When the (001) facet of low cristobalite (silicon dioxide) (thickness t = 5.3 Å) is calculated with GGA-PBEsol, the ionization potential is 7.69 eV. When SiO2 (amorphous) is measured, the ionisation energy is 9.4 eV. When the (11-20) surface of MgZnO2 in P3m1 (9.8 Å film) is calculated with r²SCAN+rVV10, the ionization potential is 5.86 eV. When the (100) surface of Sr2Ca2SiGe in Pmn21 (4.9 Å film) is calculated with GGA-PBE, the ionization potential is 0.58 eV. We ran GGA-PBEsol on the (110) facet of cubic AlN (aluminum nitride) in Fm-3m, cubic (thickness t = 5.7 Å) and found that its ionization potential is 4.65 eV. As measured, AlN (P63mc) has an ionisation energy of 9.5 eV (air-exposed epitaxial film, unchanged after sputter and anneal, synchrotron ARUPS). We ran HSE06@PBE on a thin (100)-oriented layer of In2AlN3 (≈10-Å-thick layer, indices in the ordered crystal's lattice basis) and found that its ionization potential is 6.00 eV. We ran GGA-PBE on α-quartz-type carbon dioxide(0001) surface (thickness t = 7.7 Å) and found that its ionization potential is 9.21 eV. We ran GGA-PBEsol on trigonal HgZnS2(11-20) surface in P3m1, trigonal (thickness t = 3.9 Å) and found that its ionization potential is 6.08 eV. When theta-aluminum oxide(001) surface (thickness t = 10.9 Å) is calculated with GGA-PBEsol, the ionization potential is 6.68 eV. We ran r²SCAN+D4 on monoclinic In2GaSb2As(010) surface in Cm, monoclinic (thickness t = 4.5 Å) and found that its ionization potential is 5.15 eV. When trigonal Ga2AsSb(11-20) surface in P3m1, trigonal (thickness t = 10.6 Å) is calculated with HSE, the ionization potential is 5.14 eV. We ran HSE06@PBE on a two-dimensional crystal of rhombohedral Sb2SeTe2 in R3m, rhombohedral (1 ML) (remark: doubtful) and found that its ionization potential is 4.99 eV. We ran PBE+D3(BJ) on a two-dimensional crystal of 1T-hafnium diselenide in P-3m1, trigonal (4-layer slab) and found that its ionization potential is 5.43 eV. When a two-dimensional crystal of GeSSe is calculated with PBE+D3(BJ) (remark: doubtful), the ionization potential is 5.79 eV. We ran GGA-PBEsol on a (11-20) film of Ga2NAs (about 7 Å thick (on the ordered crystal's own axes), with Sb for the outermost As) and found that its ionization potential is 4.73 eV. When the (001) facet of cubic SnSe2 (tin(IV) selenide) in Fd-3m, cubic (thickness t = 5.5 Å) is calculated with PBEsol+D3(BJ), the ionization potential is 5.26 eV. We ran DFT-LDA on hexagonal Zn2SSe(10-10) surface in P6_3mc, hexagonal (thickness t = 13.4 Å) and found that its ionization potential is 5.58 eV.